First-principles data

LiZr4Se8 (R-3m, No. 166) | r2SCAN | theoretical density 5.11 g/cm^3 | decomposition energy (negative if stable) 0 meV atom⁻¹ | cohesive energy 5.01 eV atom⁻¹ | electronic DOS g(EF) 0.35 per eV per atom